{"compound": "elementary step CHOH* + * → CH* + OH* on Rh(111)", "method": "r2SCAN+rVV10//rev-vdW-DF2", "remark": "the same calculation in rev-vdW-DF2 missed its lab check; the slab's lower magnetic state isn't used", "activation energy from the adsorbed reactant [eV]": 0.52}
{"compound": "the reaction CH3CH(CH3)N* → CH3C(CH3)N* + H* on Al/Ni-terminated NiAl(110)", "method": "optB88-vdW//rev-vdW-DF2", "remark": "the same calculation in rev-vdW-DF2 missed its lab check", "activation energy from the adsorbed reactant [eV]": 0.92}